Calculated properties

Compound	System	Functional	Remark	Et − Ev (+1/-1), 4H-SiC [eV]
hydrogen interstitial near the interface of nitrided SiO2 on polar 4H-SiC surfaces	depth 1.9 Å in a-SiO2 from interface 1, Si-face 4H-SiC(0001)/nitrided SiO2, binds to 1 N in charge state +1 and to 1 Si in charge state -1	r2SCAN	one site in one model; the same calculation in HSE06 missed its lab check	1.83